Simulation summary

r2SCAN run on AgO6UV [#14] finished: r2SCAN band gap without spin-orbit coupling = 1.85 eV
r2SCAN run on La2LuS3 [#164] finished: interband contribution to ε_2 at 3 eV = 2.2, interband contribution to ε_2 at 5 eV = 3.4
r2SCAN+rVV10 run on Ag2TeSe2 [C2/m] finished: volume per atom = 24.0 Å3/atom
r2SCAN run on InY3 [#139] finished: E_form = -0.31 eV/atom